Ba2SrTi3O9 [Cmm2], (110) surface, ending in half a plane of SrO over TiO2 / DFT (r2SCAN) / displacement of surface strontium atoms away from the middle of the slab: -0.26 Å / displacement of surface oxygen atoms away from the middle of the slab: 0.03 Å
indium niobate (InNbO4) [#12], (001) surface plane, O-terminated, with O and InO beneath / DFT (r2SCAN) / displacement of surface oxygen atoms away from the middle of the slab: 0.00 Å